{"compound": "Si₂H₂Cl₄", "space_group": "P2₁/c", "system": "at 2 GPa", "method": "r2SCAN+rVV10", "lowest Γ-point phonon frequency excluding acoustic modes (imaginary reported as negative) [cm⁻¹]": 47.13}
{"compound": "CsCrS2", "space_group": "Immm", "method": "PET-OMat-S (machine-learned potential)", "remark": "doubtful: it relaxed to a cell whose proportions differ from the given one's by over 8%", "lowest Γ-point phonon frequency excluding acoustic modes (imaginary reported as negative) [cm⁻¹]": 11.49}
{"compound": "La3CuO6", "space_group": "P2/m", "method": "SevenNet-0+D3(BJ) (machine-learned potential)", "lowest Γ-point phonon frequency excluding acoustic modes (imaginary reported as negative) [cm⁻¹]": 88.60}
{"compound": "Ta₄Co intermetallic", "space_group": "Ibam", "method": "MACE-MPA-0 (machine-learned potential)", "lowest Γ-point phonon frequency excluding acoustic modes (imaginary reported as negative) [cm⁻¹]": -37.53}